{"formula": "hcp Zn", "sg": "P63/mmc", "case": "(0001) surface, 7.4 Å film", "xc": "PBEsol", "N(E) within ~0.2 eV of EF [states/eV per atom]": 0.205}
{"formula": "ReRu₃", "sg": "P6₃/mmc", "case": "(0001) face, 6.4 Å thin film", "xc": "optB88-vdW", "N(E) within ~0.2 eV of EF [states/eV per atom]": 0.774}
{"formula": "Cu3Au-type PtCu₃", "case": "(111) face, 10.8 Å thin film", "xc": "WC", "remark": "doubtful", "N(E) within ~0.2 eV of EF [states/eV per atom]": 0.407}
{"formula": "HfTiGa2As2", "sg": "C2", "case": "(100) surface, 8.9 Å film", "xc": "PBE", "N(E) within ~0.2 eV of EF [states/eV per atom]": 0.606}
{"formula": "molybdenum hemicarbide (Mo₂C)", "sg": "Pbcn", "case": "(001) face, 7.8 Å thin film", "xc": "PBE", "N(E) within ~0.2 eV of EF [states/eV per atom]": 0.786}
{"formula": "NbSiC2", "sg": "P63mc", "case": "(10-10) surface, 8.3 Å film", "xc": "PBEsol", "N(E) within ~0.2 eV of EF [states/eV per atom]": 0.332}
{"formula": "W₂Mo₃", "case": "(100) film, ~13 Å slab cut parallel to {211} of the cubic parent structure, with Nb occupying the outermost Mo sites", "xc": "PBEsol", "N(E) within ~0.2 eV of EF [states/eV per atom]": 0.719}
{"formula": "WAl₁₂", "sg": "Im3̄", "case": "(001) face, 11.3 Å thin film", "xc": "PBEsol", "remark": "doubtful: the k-mesh, or the interpolation on it, may be too coarse", "N(E) within ~0.2 eV of EF [states/eV per atom]": 0.439}
{"formula": "PtAu", "sg": "P6̄m2", "xc": "r2SCAN", "N(E) within ~0.2 eV of EF [states/eV per atom]": 0.453, "⟨vF⟩ [10⁵ m/s]": 8.151}
{"formula": "zirconium (Zr)", "case": "(111) film, thickness ≈ 10 Å, Ta substituted for the outermost Zr", "xc": "WC", "N(E) within ~0.2 eV of EF [states/eV per atom]": 1.751}
{"formula": "TiMoS₄", "sg": "Cm", "case": "sheet, layer number N = 1", "xc": "r2SCAN+rVV10", "N(E) within ~0.2 eV of EF [states/eV per atom]": 0.496}
{"formula": "W2Cr5", "sg": "C2/m", "xc": "PBE", "N(E) within ~0.2 eV of EF [states/eV per atom]": 0.691}
{"formula": "CrAlB₃", "sg": "Cm", "xc": "PBE", "remark": "doubtful", "N(E) within ~0.2 eV of EF [states/eV per atom]": 0.166}
{"formula": "ReSTe", "sg": "P6₃mc", "case": "sheet, layer number N = 1", "xc": "PBE+D3(BJ)", "N(E) within ~0.2 eV of EF [states/eV per atom]": 0.741}
{"formula": "LuAl₃", "sg": "P6₃/mmc", "case": "(0001) face, 9.2 Å thin film", "xc": "LDA", "N(E) within ~0.2 eV of EF [states/eV per atom]": 0.688}
{"formula": "Ti₃CN₂", "sg": "P3̄m1", "case": "(101̄0) face, 5.2 Å thin film", "xc": "PBE", "N(E) within ~0.2 eV of EF [states/eV per atom]": 0.505}
{"formula": "ZrSnSe₂Te₂", "sg": "Pm", "case": "sheet, 2 monolayers", "xc": "r2SCAN", "N(E) within ~0.2 eV of EF [states/eV per atom]": 0.243}
{"formula": "platinum (Pt)", "case": "(001) face, 4.0 Å thin film", "xc": "PBE", "N(E) within ~0.2 eV of EF [states/eV per atom]": 1.942}
{"formula": "GST-124 (GeSb₂Te₄)", "sg": "R3̄m", "case": "(101̄1) face, 11.0 Å thin film", "xc": "PBE", "remark": "doubtful", "N(E) within ~0.2 eV of EF [states/eV per atom]": 0.247}
{"formula": "TiMoN₂", "sg": "P3̄m1", "case": "(101̄0) face, 7.3 Å thin film", "xc": "LDA", "N(E) within ~0.2 eV of EF [states/eV per atom]": 0.570}
{"formula": "MgYGa", "sg": "P-62m", "xc": "r2SCAN", "remark": "doubtful", "N(E) within ~0.2 eV of EF [states/eV per atom]": 0.152}
{"formula": "hcp nickel", "sg": "P6₃/mmc", "case": "(0001) face, 12.1 Å thin film", "xc": "PBEsol", "N(E) within ~0.2 eV of EF [states/eV per atom]": 1.977, "spin polarisation in the vicinity of the Fermi level [%]": -83.18, "max. atomic spin moment ms [μB]": 0.718}
{"formula": "L12 PtNi3", "sg": "Pm-3m", "case": "(111) surface, 6.3 Å film", "xc": "LDA", "N(E) within ~0.2 eV of EF [states/eV per atom]": 1.997, "spin polarisation in the vicinity of the Fermi level [%]": -71.86, "max. atomic spin moment ms [μB]": 0.769}
{"formula": "Li₂AuGa", "sg": "F4̄3m", "case": "(110) face, 4.4 Å thin film", "xc": "PBEsol", "N(E) within ~0.2 eV of EF [states/eV per atom]": 0.286}